Computed values

DFT-PBEsol run on YRuPdSi2 [I-4m2], neutral antisite Y on the Ru sublattice, calculated in a cell of 25 atoms finished: density of states within about 0.4 eV of the Fermi level = 0.374 states/eV per atom
MACE-MPA-0 (machine-learned potential) run on VRuCoSi3 [R3m], neutral Co vacancy, 24-atom cell, chemical potentials of the pure elements finished: formation energy = 2.79 eV
DFT-r2SCAN run on Sc4AsP2S [Cmmm] finished: lattice constant a = 7.540 Å, lattice constant b = 10.65 Å, lattice constant c = 3.771 Å, density = 3.824 g/cm³, mean distance to the nearest neighbour = 2.662 Å, mean distance from As to its 6 nearest neighbours = 2.669 Å
DFT-PBEsol run on Ca2Nb4Ir3Pt [Amm2] (remark: doubtful: the cell and its end members may not have kept one structure) finished: energy of mixing from CaNb2Ir2 and CaNb2Pt2 in the I4/mmm structure = -4.085 meV/atom